DFT results

crystal & case & theory & remark & oxygen-17 quadrupolar coupling C_Q [MHz] \\
\hline
a-InGaZnO4 obtained at a quenching rate of 270 K ps⁻¹ & O atom (bonded to 2 Ga and 1 Zn; 2.64 Å from the defect) at an O vacancy holding one H (charge +1; as H on metal; the missing O was bonded to 2 In and 1 Ga; nearest metals Ga at 1.5 Å, In at 2.2 Å, In at 2.7 Å, Ga at 3.5 Å and Ga at 3.6 Å) & LAK on r2SCAN geometries & such values missed their lab check; a learned potential made the glass & 5.22 \\